First-principles data

r2SCAN+rVV10, harmonic predicts that Cs3Zn4Sb5O18 (P321) (element: Cs) has a lowest optical phonon at Γ (negative if imaginary) by r2SCAN of 31 cm⁻¹, a highest phonon at Γ without the LO shift by r2SCAN of 681 cm⁻¹, a lowest phonon among the waves that double the cell (negative if imaginary) by r2SCAN of 19 cm⁻¹, a most imaginary phonon (negative, or 0 if there is none) by r2SCAN of 0 cm⁻¹, a top of the phonon spectrum by r2SCAN of 690 cm⁻¹ and a mean phonon frequency by r2SCAN of 337 cm⁻¹.
BEEF-vdW gives CaBr2F8 (P4/mcc) a density of 2.85 g/cm³.
DFT-r2SCAN predicts that TlOCl (thallium oxychloride) (Pmmn) has a density of 6.44 g/cm³ and an energy above competing phases of 2 meV/atom.
DFT-r2SCAN gives Cu2MgNi2O5 (C2/m) an energy of formation of -1.33 eV per atom.
DFT-PBE predicts that LuHTe (P-6m2) has a net moment of 0.00 μB per atom.
DFT-HSE06 gives SiO2 (silica) (P6222) a calculated band gap of 7.50 eV. Experiment gives SiO2 (quartz, P3121) a band gap of 9.0 eV (approximate).
DFT-HSE06 predicts that brannerite-type CdV2O6 (C2/m) has a bulk modulus in HSE06 of 38 GPa, a shear modulus in HSE06 of 27 GPa and a Young's modulus in HSE06 of 66 GPa.
r2SCAN+U linear response, Monte Carlo predicts that Sm3Fe4ThO12 (P1) (transition: Curie) has a Curie temperature by linear response of 428 K.
DFT-r2SCAN gives UPtGe (P63mc) a net moment of 0.00 μB per atom.
DFT-PBE gives ZrGa (I41/amd) a net moment of 0.00 μB per atom.
DFT-PBEsol gives ThSnOS2 (P4/nmm) (compare: mixture) a band gap in PBEsol of 0.48 eV.
DFT-r2SCAN predicts that Zr5SnSb3 (P63/mcm) has a density of 7.84 g/cm³, an energy above competing phases of 3 meV/atom, a cohesive energy of 5.13 eV/atom and a states at Fermi level of 0.66 per eV per atom.
DFT-PBE gives Ho3IO8 (R-3m) (remark: 4f levels left out) a calculated band gap of 1.24 eV.
DFT-r2SCAN gives CaHgSn (P63mc) a density of 7.56 g/cm³, an energy above competing phases of -43 meV/atom, a cohesive energy of 2.54 eV/atom and a states at Fermi level of 0.12 per eV per atom.
DFT-r2SCAN predicts that SrLa2Ni3Sn3 (C2/m) has an energy of formation of -0.59 eV per atom.
r2SCAN+rVV10 gives RbPd3As2 (Cmcm) a density of 7.12 g/cm³, an energy above competing phases of 58 meV/atom, a cohesive energy of 3.81 eV/atom and a states at Fermi level of 0.63 per eV per atom.